At the r2SCAN+D3(BJ)-ATM level, Cs substituting for Ba in Ba2IrO4 in I4/mmm (10% Cs) shows an electronic DOS in a window of about ±0.4 eV centered on the Fermi energy of 0.489 states/eV per atom.
At the vdW-DF2 level, neutral Mg_Zn (site 2 of 4) in SnZn₈Mg₃ in P3m1, No. 156 (36-atom cell) shows an electronic DOS in a window of about ±0.4 eV centered on the Fermi energy of 0.311 states/eV per atom.
At the rev-vdW-DF2 level, Si_C in rhombohedral Ni₃C (1 in 8) shows an electronic DOS in a window of about ±0.4 eV centered on the Fermi energy of 0.611 states/eV per atom.
At the r2SCAN+rVV10 level, Zn_Cu in CuAg₂Co in Cm, No. 8 (1 in 9) shows an electronic DOS in a window of about ±0.4 eV centered on the Fermi energy of 0.434 states/eV per atom, an electron spin polarization in an energy window around E_F of -34.12 %, a total spin moment m_s of the cell of 17.11 μB and a largest local magnetic moment (spin contribution) of 2.043 μB.
At the DFT (PBEsol) level, CdZn2STe2 in C222 shows an electronic DOS in a window of about ±0.4 eV centered on the Fermi energy of 0.045 states/eV per atom, a Voigt–Reuss–Hill shear modulus of 24.37 GPa, a Hill-averaged Young's modulus of 64.31 GPa and a Poisson's ratio from the Hill-averaged bulk and shear moduli of 0.320.
According to MS-PBEl, Pd_Pt (14-fold site) in Ni₄Pt₃Ge₄ in P3m1, No. 156 (1 in 9) has an electronic DOS in a window of about ±0.4 eV centered on the Fermi energy of 0.450 states/eV per atom.
At the optB88-vdW level, a neutral Y-on-Sr antisite in SrY3In4 in P4/mmm (32-atom cell) shows an electronic DOS in a window of about ±0.4 eV centered on the Fermi energy of 0.638 states/eV per atom.
At the DFT (PBEsol) level, Ga₃IrHf₂ in R3̄m, No. 166 shows an electronic DOS in a window of about ±0.4 eV centered on the Fermi energy of 0.604 states/eV per atom.
According to HSE06 hybrid DFT, PdRh₅Y₆ in Cmmm, No. 65 has an electronic DOS in a window of about ±0.4 eV centered on the Fermi energy of 0.407 states/eV per atom.
According to r2SCAN meta-GGA, Li_Mo in AlB2-type MoB₂ (1 in 18) has an electronic DOS in a window of about ±0.4 eV centered on the Fermi energy of 0.445 states/eV per atom.
According to LDA (VWN), W_Ti in TiZr₂C₃ in I4/mmm, No. 139 (1 in 5) has an electronic DOS in a window of about ±0.4 eV centered on the Fermi energy of 0.220 states/eV per atom.
At the r2SCAN meta-GGA level, neutral Liᵢ in CoSrO₂Br in Cmcm, No. 63 (30-atom cell) shows an electronic DOS in a window of about ±0.4 eV centered on the Fermi energy of 0.179 states/eV per atom, an electron spin polarization in an energy window around E_F of -92.71 %, a total spin moment m_s of the cell of 11 μB and a largest local magnetic moment (spin contribution) of 1.699 μB.